Computed values

formula; space group; theory; result
RbK2Ni2F7; I4/mmm; r2SCAN+U; cell volume per atom 14.4 Å³/atom
C₈H₄N₄O₂Pb; C222₁; r2SCAN+rVV10; me* 14.00 m_0